First-principles data

At the HSE06 hybrid DFT level, CaPbSe2 in #123 (on the lattice of SrPbSe2) shows a calculated Eg (direct) of 1.333 eV.